DFT results

r2SCAN gives LiBa2NbO6 [Fm-3m] (remark: doubtful: a missing or small moment may come from starting with too little spin, or none) a ρ(300 K) of 195 μΩ cm. PBEsol predicts that SrLaZnIn [F4̄3m] has a ρ(300 K) of 75 μΩ cm. r2SCAN gives TaH [Cccm] a ρ(300 K) of 9 μΩ cm. r2SCAN predicts that ScNiC2 [P4/nmm] has a ρ(300 K) of 32 μΩ cm. r2SCAN predicts that LaIrCu [P6̄m2] has a ρ(300 K) of 36 μΩ cm. PBEsol gives LaNiGa₃ [I4mm] a ρ(300 K) of 23 μΩ cm. r2SCAN predicts that Ru₂AuAl₃ [Cmmm] has a ρ(300 K) of 6 μΩ cm. PBEsol gives W₃Mo [Fm3̄m] a ρ(300 K) of 6 μΩ cm. PBEsol predicts that ScTi₃ [Cmcm] has a ρ(300 K) of 47 μΩ cm. PBEsol gives Ti₃CN₂ [P3̄m1] a ρ(300 K) of 15 μΩ cm. r2SCAN predicts that ScHfIrPd [F-43m] has a ρ(300 K) of 23 μΩ cm. PBEsol predicts that V₂H [I4₁/amd] has a ρ(300 K) of 24 μΩ cm.